Computed values

formula  case  theory  result
Si (silicon)  substitutional selenium dopant neighboring a substitutional zinc dopant (SeSi–ZnSi), net spin 1 μB at charge +1 and 0 μB at charge 0  DD-r²SCAN  offset ΔQ of the potential energy curve minima for charge states +1 and 0 1.15 amu^½ Å; max. atomic displacement, +1/0 0.07 angstrom
corundum (aluminum oxide)  vanadium incorporated on the aluminum sublattice, net spin 0 μB at charge +2 and 1 μB at charge +1  DD-r²SCAN  offset ΔQ of the potential energy curve minima for charge states +2 and +1 1.31 amu^½ Å; max. atomic displacement, +2/+1 0.13 angstrom